Within HSE06@PBE, a nanosheet of MgSnS2 (uniaxial ε = +2% along the shortest lattice translation) is found to have a calculated minimum direct band gap of 2.451 eV.
monoclinic TaNbO5 (Pm, no. 6) (uniaxially strained by +2% along [001]) was studied in LDA, where its a equals 3.790 Å, its c-axis lattice parameter equals 6.851 Å, its theoretical density equals 6.303 g/cm3, its longest O–X distance (X = first-shell neighbor) equals 2.231 Å and its mean transverse strain ε_trans equals -0.926 %.